Simulation summary

* Na4Tl3CoO8 (#166): r²SCAN electron effective mass in the ab plane 0.39 m_e, conduction-band effective mass along c 0.42 m_e
* ordered KMg0.5Cd0.5Sb (#115): r²SCAN+rVV10 band-gap shift per unit pressure 45.4 meV/GPa, theoretical ∂E_g/∂(ln V) -1.22 eV, theoretical a_V (lowest direct gap) -1.33 eV, inverse volume compressibility 26.9 GPa
* CaFe3O(PO4)3 (#11): HSE theoretical E_g^dir 3.41 eV
* YPd3Au3 (R-3): r²SCAN unscreened Drude plasma energy 3.51 eV, −ε′/ε″ (633 nm) 0.17, solar absorptance of an opaque sample 40 %, VLT (10 nm film) 26 %, hyperbolic window width 0.00 eV, avg. Im ε_inter for λ from 800 to 2500 nm 38